Calculated properties

K2 Se1 Sn1 Te1 (P2_1/m)
functional: BLYP
remark: doubtful: it includes the strain energy of another functional's geometry
formation energy: -0.97 eV per atom

Ga5 In1 N6 (Pmm2)
functional: PET-OMat-S (machine-learned potential)
polycrystalline shear modulus in the Voigt-Reuss-Hill approximation: 95.10 GPa
isotropic Young's modulus in the Voigt–Reuss–Hill (VRH) scheme: 236.8 GPa
Poisson's ratio (Voigt–Reuss–Hill average): 0.245
hardness (Vickers, empirical estimate): 14.36 GPa
longitudinal acoustic velocity (polycrystalline average): 6.794 km/s
vt (polycrystal): 3.947 km/s